First-principles data

Compound, Space group, Theory, Result
Ga2Ni3, "R-3m, rhombohedral", r2SCAN, enthalpy of formation -0.29 eV atom⁻¹
Na3MnNp2Se6, C2/m, r2SCAN+rVV10, avg. Bader vol. (Na) 9.5 Å3; avg. Bader vol. (Mn) 13.3 Å3; avg. Bader vol. (Np) 20.9 Å3; avg. Bader vol. (Se) 35.8 Å3